We ran DFT (r2SCAN) on amorphous Zr62B38 (remark: a learned potential made the glass; this method failed its lab check) and found that its total thermal conductivity k (600 K) is 7.92 W m-1 K-1.
We ran DFT (r2SCAN) on amorphous Zr78Si22 (remark: a learned potential made the glass; this method failed its lab check) and found that its total thermal conductivity k (600 K) is 8.93 W m-1 K-1.
When a-Ni–Si–N (55 at.% Ni, 14 at.% Si and 31 at.% N) is calculated with DFT (r2SCAN) (remark: a learned potential made the glass; this method failed its lab check), the total thermal conductivity k (100 K) is 1.33 W m-1 K-1, the total thermal conductivity k (150 K) is 1.89 W m-1 K-1, the total thermal conductivity k (200 K) is 2.41 W m-1 K-1, the total thermal conductivity k (250 K) is 2.91 W m-1 K-1, the total thermal conductivity k (400 K) is 4.38 W m-1 K-1 and the total thermal conductivity k (500 K) is 5.38 W m-1 K-1.
When WC metallic glass (atomic ratio W:C = 70:30) is calculated with DFT (r2SCAN) (remark: a learned potential made the glass; this method failed its lab check), the total thermal conductivity k (100 K) is 1.99 W m-1 K-1, the total thermal conductivity k (150 K) is 2.82 W m-1 K-1, the total thermal conductivity k (200 K) is 3.61 W m-1 K-1, the total thermal conductivity k (250 K) is 4.39 W m-1 K-1, the total thermal conductivity k (400 K) is 6.70 W m-1 K-1 and the total thermal conductivity k (500 K) is 8.25 W m-1 K-1.
When NiTaB metallic glass (atomic ratio Ni:Ta:B = 50:30:20) is calculated with DFT (r2SCAN) (remark: a learned potential made the glass; this method failed its lab check), the total thermal conductivity k (600 K) is 8.72 W m-1 K-1.
We ran DFT (r2SCAN) on W–Nb–Si metallic glass (57 at.% W, 12 at.% Nb and 31 at.% Si) (remark: a learned potential made the glass; this method failed its lab check) and found that its total thermal conductivity k (600 K) is 9.04 W m-1 K-1.
When Ta–Mo–Ni metallic glass (76 at.% Ta, 19 at.% Mo and 5 at.% Ni) is calculated with DFT (r2SCAN) (remark: a learned potential made the glass; some cells are partly ordered; this method failed its lab check), the total thermal conductivity k (100 K) is 2.15 W m-1 K-1, the total thermal conductivity k (150 K) is 3.06 W m-1 K-1, the total thermal conductivity k (200 K) is 3.95 W m-1 K-1, the total thermal conductivity k (250 K) is 4.83 W m-1 K-1, the total thermal conductivity k (400 K) is 7.50 W m-1 K-1 and the total thermal conductivity k (500 K) is 9.30 W m-1 K-1.
We ran DFT (r2SCAN) on Mg–Ta–Ni metallic glass (61 at.% Mg, 32 at.% Ta and 7 at.% Ni) (remark: a learned potential made the glass; the alloy has partly unmixed; some cells are partly ordered; this method failed its lab check) and found that its total thermal conductivity k (100 K) is 2.08 W m-1 K-1, its total thermal conductivity k (150 K) is 3.01 W m-1 K-1, its total thermal conductivity k (200 K) is 3.91 W m-1 K-1, its total thermal conductivity k (250 K) is 4.81 W m-1 K-1, its total thermal conductivity k (400 K) is 7.54 W m-1 K-1 and its total thermal conductivity k (500 K) is 9.38 W m-1 K-1.